Simulation summary

formula; space group; system; method; remark; result
monoclinic ordered Hf₀.₅Zr₀.₅S₂; C2/c, #15; ultrathin sheet, 2L; r²SCAN+D3(BJ); -; valence band maximum below the vacuum level 6.7 eV
cubic ordered NbW₀.₅Mo₀.₅; F4̄3m, #216; (110) surface, film thickness 4.5 Å; LDA; doubtful: it includes the strain energy of another functional's geometry; surface energy γ 2.9 J m⁻²
Zr2MnRh; P4/mmm; (110) surface, 9.0 Å film; r2SCAN; -; magnetic moment 0.6 Bohr magnetons per atom
monoclinic Ir2 La5 Zn5; C2/m, #12; (100) surface, film thickness 11.5 Å; HSE12s; doubtful: it includes the strain energy of another functional's geometry; surface energy γ 0.9 J m⁻²
rhombohedral Ag1 F2 Na1; R3̄m, #166; (010) surface, film thickness 9.8 Å; PBEsol; -; surface energy γ 0.3 J m⁻²
Hf2Se3Te; Cm; neutral Cu interstitial, 36-atom cell, from the pure elements; HSE06+D3(BJ); doubtful: it includes the strain energy of another functional's geometry; ΔEf 0.5 eV
CaZnGa3; I4mm; (100) surface, 4.1 Å film; r²SCAN+SOC; -; work function φ 4.1 eV
Al4 Co1 Ru3; -; (100) thin film, approx. thickness: 8 Å, orientation: {110} (parent cubic basis), substitution: Ni for outermost Al; HSE06; -; "D(E) averaged from about 0.2 eV below to about 0.2 eV above EF 0.181 states/eV per atom; spin polarization near the Fermi level -3.84 %; largest local magnetic moment (spin contribution) 2.018 Bohr magnetons"
monoclinic Se3 Y1 Zr1; P2₁/m, #11; (010) surface, film thickness 3.8 Å; PBEsol; -; valence band maximum below the vacuum level 4.4 eV
monoclinic S4 Sn1 Zr1; Cm, #8; ultrathin sheet, 1 layer thick; r²SCAN+SOC; -; calculated minimum direct band gap 1.276 eV
rhombohedral Ag4 Al3; R3m, #160; (112̄0) surface, film thickness 4.4 Å; r2SCAN; -; surface energy γ 1.1 J m⁻²
tetragonal Ag1 In1 Ti1 Zn1; P4mm, #99; -; PBEsol; without LO-TO splitting; highest phonon wavenumber at q = 0 (without LO–TO splitting) 229 cm⁻¹